DFT results

When BH2 adsorbed on Ru(0001) with an B precoverage of 23.6 nm⁻² (1.02 nm² cell) is calculated with rev-vdW-DF2 (remark: the layer has a lower arrangement that the search missed; the search may have missed a lower arrangement of the layer), the minimum B(ads)-B(surf) bond distance is 1.67 Å and the maximum B-H bond length within the adsorbate is 1.21 Å.